ωB97M-V/SMD//B3LYP-D4 run on intermediate formed when Br₂ oxidizes the Al-P bond of the AlP model cluster AlCl₂(H₂O)-PH₂ in water, 3 further explicit waters, etchant at 1 mol/L, multistep oxidation; at this point: with the bond whole and no new group other than water on the metal after the oxidant has split finished: Wiberg bond index (WBI) for the Al-P bond to the departing group = 0.42, intrinsic atomic orbital (IAO) charge on the Al center = 1.12 e, intrinsic atomic orbital (IAO) charge of the departing phosphorus = 0.38 e